{"formula": "RbSi2BO6", "sg": "P212121", "xc": "r2SCAN meta-GGA", "mh* along c [m_0]": 22, "hole mass along the b-axis [m_0]": 23}